Simulation summary

When hole carriers in AgGeLi2 (space group R-3m) is calculated with HSE06 + SOC, the Seebeck coefficient at 600 K (doping 1e+18 per cm³) is 6 μV/K, the Seebeck coefficient at 600 K (doping 1e+19 per cm³) is 6 μV/K, the Seebeck coefficient at 600 K (doping 1e+20 per cm³) is 6 μV/K and the Seebeck coefficient at 600 K (doping 1e+21 per cm³) is 5 μV/K. We ran HSE06 + SOC on n-type conduction in FOY (space group P2_1/c) and found that its Seebeck coefficient at 600 K (doping 1e+18 per cm³) is -503 μV/K, its Seebeck coefficient at 600 K (doping 1e+19 per cm³) is -308 μV/K, its Seebeck coefficient at 600 K (doping 1e+20 per cm³) is -133 μV/K and its Seebeck coefficient at 600 K (doping 1e+21 per cm³) is -53 μV/K. When electrons in CuSnSbSe3 (space group P21/m) is calculated with HSE06 + SOC, the Seebeck coefficient at 600 K (doping 1e+18 per cm³) is -595 μV/K, the Seebeck coefficient at 600 K (doping 1e+19 per cm³) is -441 μV/K, the Seebeck coefficient at 600 K (doping 1e+20 per cm³) is -251 μV/K and the Seebeck coefficient at 600 K (doping 1e+21 per cm³) is -86 μV/K. When n-type conduction in C4H5LiO2 (space group C2/c) is calculated with HSE06 + SOC (remark: The electrons are so heavy that they may hop rather than move in bands, which the calculation assumes), the Seebeck coefficient at 600 K (doping 1e+18 per cm³) is -782 μV/K, the Seebeck coefficient at 600 K (doping 1e+19 per cm³) is -584 μV/K, the Seebeck coefficient at 600 K (doping 1e+20 per cm³) is -385 μV/K and the Seebeck coefficient at 600 K (doping 1e+21 per cm³) is -181 μV/K. We ran HSE06 + SOC on n-type conduction in O4SnZn2 (space group P4_122) and found that its Seebeck coefficient at 600 K (doping 1e+18 per cm³) is -411 μV/K, its Seebeck coefficient at 600 K (doping 1e+19 per cm³) is -220 μV/K and its Seebeck coefficient at 600 K (doping 1e+20 per cm³) is -73 μV/K. We ran HSE06 + SOC on holes in BiCuZrS4 (space group Imma) and found that its Seebeck coefficient at 600 K (doping 1e+18 per cm³) is 601 μV/K, its Seebeck coefficient at 600 K (doping 1e+19 per cm³) is 404 μV/K, its Seebeck coefficient at 600 K (doping 1e+20 per cm³) is 219 μV/K and its Seebeck coefficient at 600 K (doping 1e+21 per cm³) is 83 μV/K. When hole carriers in spinel Sc2Se4Zn is calculated with HSE06 + SOC, the Seebeck coefficient at 600 K (doping 1e+18 per cm³) is 563 μV/K, the Seebeck coefficient at 600 K (doping 1e+19 per cm³) is 366 μV/K, the Seebeck coefficient at 600 K (doping 1e+20 per cm³) is 181 μV/K and the Seebeck coefficient at 600 K (doping 1e+21 per cm³) is 61 μV/K. When n-type conduction in AgErPb (space group P-62m) is calculated with HSE06, the Seebeck coefficient at 600 K (doping 1e+18 per cm³) is -12 μV/K, the Seebeck coefficient at 600 K (doping 1e+19 per cm³) is -12 μV/K, the Seebeck coefficient at 600 K (doping 1e+20 per cm³) is -15 μV/K and the Seebeck coefficient at 600 K (doping 1e+21 per cm³) is -14 μV/K. We ran r2SCAN + SOC on hole carriers in Ca5Se6Sr (space group C2/m) and found that its Seebeck coefficient at 600 K (doping 1e+18 per cm³) is 583 μV/K, its Seebeck coefficient at 600 K (doping 1e+19 per cm³) is 386 μV/K, its Seebeck coefficient at 600 K (doping 1e+20 per cm³) is 198 μV/K and its Seebeck coefficient at 600 K (doping 1e+21 per cm³) is 71 μV/K. We ran r2SCAN + SOC on n-type conduction in CdMoO6Te (space group P-42_1m) and found that its Seebeck coefficient at 600 K (doping 1e+18 per cm³) is -769 μV/K, its Seebeck coefficient at 600 K (doping 1e+19 per cm³) is -570 μV/K, its Seebeck coefficient at 600 K (doping 1e+20 per cm³) is -372 μV/K and its Seebeck coefficient at 600 K (doping 1e+21 per cm³) is -176 μV/K. When electrons in ZnGeN2 (space group P21/c) is calculated with r2SCAN + SOC, the Seebeck coefficient at 600 K (doping 1e+18 per cm³) is -381 μV/K, the Seebeck coefficient at 600 K (doping 1e+19 per cm³) is -194 μV/K and the Seebeck coefficient at 600 K (doping 1e+20 per cm³) is -62 μV/K. We ran r2SCAN + SOC on electrons in CdC2O2N2H6I2 (space group P-1) and found that its Seebeck coefficient at 600 K (doping 1e+18 per cm³) is -680 μV/K, its Seebeck coefficient at 600 K (doping 1e+19 per cm³) is -481 μV/K, its Seebeck coefficient at 600 K (doping 1e+20 per cm³) is -284 μV/K and its Seebeck coefficient at 600 K (doping 1e+21 per cm³) is -102 μV/K. We ran HSE06 + SOC on n-type conduction in vacancy-ordered double perovskite Br6PdRb2 (space group Fm-3m) and found that its Seebeck coefficient at 600 K (doping 1e+18 per cm³) is -571 μV/K, its Seebeck coefficient at 600 K (doping 1e+19 per cm³) is -374 μV/K, its Seebeck coefficient at 600 K (doping 1e+20 per cm³) is -188 μV/K and its Seebeck coefficient at 600 K (doping 1e+21 per cm³) is -55 μV/K. When n-type conduction in CuLa3S7Sn (space group P6_3) is calculated with r2SCAN + SOC, the Seebeck coefficient at 600 K (doping 1e+18 per cm³) is -683 μV/K, the Seebeck coefficient at 600 K (doping 1e+19 per cm³) is -485 μV/K, the Seebeck coefficient at 600 K (doping 1e+20 per cm³) is -289 μV/K and the Seebeck coefficient at 600 K (doping 1e+21 per cm³) is -103 μV/K. When n-type conduction in B4Ir4La (space group P4_2/n) is calculated with r2SCAN + SOC (remark: The undoped crystal's own electrons and holes change the coefficient by 10 μV/K or more up to 10²¹ per cm³ at 300 K, up to 10²¹ at 600 K and up to 10²¹ at 900 K, and the second set's often at heavier doping and lower temperature too. Those values, of which some even have their sign reversed, hang on the overlap, and on giving electrons and holes the same relaxation time. r2SCAN can close a real gap. HSE06 gives these bands no gap), the Seebeck coefficient at 600 K (doping 1e+18 per cm³) is 8 μV/K, the Seebeck coefficient at 600 K (doping 1e+19 per cm³) is 8 μV/K, the Seebeck coefficient at 600 K (doping 1e+20 per cm³) is 8 μV/K and the Seebeck coefficient at 600 K (doping 1e+21 per cm³) is 8 μV/K. We ran HSE06 + SOC on n-type conduction in double perovskite La2MgO6Sn and found that its Seebeck coefficient at 600 K (doping 1e+18 per cm³) is -504 μV/K, its Seebeck coefficient at 600 K (doping 1e+19 per cm³) is -309 μV/K and its Seebeck coefficient at 600 K (doping 1e+20 per cm³) is -129 μV/K.